Computed values

Crystal, Case, Functional, Remark, Energy of mixing from In3Ga3Se4Te2 and In3Al3Se4Te2 as such sheets [meV/atom]
AlGa₂In₃Se₄Te₂, two-dimensional structure, PBE+SOC, doubtful: it includes the strain energy of another functional's geometry, -2.185